Computed values

reaction Co(iPr-amd)* + O* → Co* + CH3CH(CH3)NC(CH3)(O)NCH(CH3)CH3* on Co(0001), iPr-amd: N,N'-diisopropylacetamidinate; r2SCAN+rVV10//rev-vdW-DF2 (remark: this method puts whole depositions too far uphill); ΔE_rxn (species adsorbed separately) 1.07 eV
reaction O2* → 2 O* on Si-terminated ZrSi2(021) (axes c < a < b); rev-vdW-DF2 (remark: not checked against measurements); ΔE_rxn (species adsorbed separately) -4.96 eV